Calculated properties

Calculations on the (001) LaAu surface (Pnma, no. 62) (11.8 Å film) with DFT (PBEsol) yield an electronic density of states near the Fermi level (within about 0.2 eV) of 1.097 states/eV per atom. With HSE06 hybrid DFT, we obtain for the (10-11) Ba$_4$Zn$_2$In surface (R-3m, no. 166) (4.9 Å film) an electronic density of states near the Fermi level (within about 0.2 eV) of 1.042 states/eV per atom. With optB88-vdW, we obtain for the (100) ZrTaSi surface (P4/nmm, no. 129) (5.7 Å film) an electronic density of states near the Fermi level (within about 0.2 eV) of 1.152 states/eV per atom. With DFT (PBEsol), we obtain for the (010) Ta$_5$Ru$_6$Pt surface (Immm, no. 71) (10.2 Å film) an electronic density of states near the Fermi level (within about 0.2 eV) of 0.607 states/eV per atom. With DFT (PBEsol), we obtain for Ba$_3$Al$_2$Sn$_2$ (Immm, no. 71) an electronic density of states near the Fermi level (within about 0.2 eV) of 0.395 states/eV per atom. With DFT-LDA, we obtain for the (010) surface of La6PSb5 (C2/m) (13.5 Å film) an electronic density of states near the Fermi level (within about 0.2 eV) of 0.341 states/eV per atom. With HSE06 hybrid DFT, we obtain for RhCo2Ni2Al5 (P4/mmm) an electronic density of states near the Fermi level (within about 0.2 eV) of 0.251 states/eV per atom, a spin polarization ratio near the Fermi energy of -1.23 % and a largest local spin magnetic moment μ$_{spin}$ of 1.218 μB. Calculations on the (10-10) La$_3$FeGa$_3$Ge$_2$ surface (P-62m, no. 189) (12.3 Å film) with r²SCAN+rVV10 (remark: doubtful) yield an electronic density of states near the Fermi level (within about 0.2 eV) of 0.252 states/eV per atom. With optB88-vdW, we obtain for the (110) Ti$_5$Ru$_4$Rh surface (P4/mmm, no. 123) (6.5 Å film) an electronic density of states near the Fermi level (within about 0.2 eV) of 0.776 states/eV per atom. With vdW-DF-cx, we obtain for the (10-10) Mg$_3$La$_3$Ir$_2$Au surface (P-62m, no. 189) (13.1 Å film) an electronic density of states near the Fermi level (within about 0.2 eV) of 0.611 states/eV per atom. Calculations on the (110) Sc$_2$RhZn surface (Fm-3m, no. 225) (4.6 Å film) with HSE06 hybrid DFT yield an electronic density of states near the Fermi level (within about 0.2 eV) of 0.794 states/eV per atom. With HSE06 hybrid DFT, we obtain for ScIrCoIn (F-43m, no. 216) an electronic density of states near the Fermi level (within about 0.2 eV) of 0.149 states/eV per atom. With r²SCAN+D4, we obtain for the (11-20) Ag$_3$Cu surface (P-6m2, no. 187) (8.4 Å film) an electronic density of states near the Fermi level (within about 0.2 eV) of 0.270 states/eV per atom. With HSE06 hybrid DFT, we obtain for the (110) ordered RuGe$_{0.5}$Si$_{0.5}$ surface (Fm-3m, no. 225) (8.4 Å film) (remark: doubtful) an electronic density of states near the Fermi level (within about 0.2 eV) of 0.282 states/eV per atom. Calculations on the (110) SrAuAg surface (Pnma, no. 62) (4.0 Å film) with HSE06 hybrid DFT yield an electronic density of states near the Fermi level (within about 0.2 eV) of 0.213 states/eV per atom. With HISS, we obtain for the (100) NbNi$_2$Si$_2$ surface (I4/mmm, no. 139) (7.2 Å film) an electronic density of states near the Fermi level (within about 0.2 eV) of 0.534 states/eV per atom. With PBEsol+SOC, we obtain for WCrO$_4$ (Cmmm, no. 65) (remark: not the ground state) an electronic density of states near the Fermi level (within about 0.2 eV) of 0.210 states/eV per atom, a largest local spin magnetic moment μ$_{spin}$ of 2.811 μB and a magnitude of the largest atomic orbital magnetic moment of 0.050 μB. With HSEsol, we obtain for the (11-20) surface of Hf4InC2Sb (P-6m2) (6.7 Å film) an electronic density of states near the Fermi level (within about 0.2 eV) of 0.354 states/eV per atom. With r2SCAN meta-GGA, we obtain for the (101) surface of TaNb4Mn5 (P4/mmm) (8.9 Å film) an electronic density of states near the Fermi level (within about 0.2 eV) of 0.650 states/eV per atom. Calculations on MoCr3Rh4 (I4/mmm) with DFT (PBEsol) (remark: not the ground state) yield an electronic density of states near the Fermi level (within about 0.2 eV) of 0.826 states/eV per atom, a spin polarization ratio near the Fermi energy of 5.18 % and a largest local spin magnetic moment μ$_{spin}$ of 0.829 μB. With HSE06 hybrid DFT, we obtain for Y$_5$Pd$_4$Ga (P4/mmm, no. 123) an electronic density of states near the Fermi level (within about 0.2 eV) of 0.471 states/eV per atom. Calculations on the (001) surface of Ba2InO4 (I4/mmm) (13.2 Å film) with SG4 yield an electronic density of states near the Fermi level (within about 0.2 eV) of 1.344 states/eV per atom. With r²SCAN+D3(BJ), we obtain for the (110) Y$_4$Ag$_3$Zn surface (P4/mmm, no. 123) (12.6 Å film) an electronic density of states near the Fermi level (within about 0.2 eV) of 0.815 states/eV per atom. Calculations on the (110) Ti$_3$MnPd$_4$ surface (P4/mmm, no. 123) (8.7 Å film) with HSE06 hybrid DFT yield an electronic density of states near the Fermi level (within about 0.2 eV) of 0.441 states/eV per atom.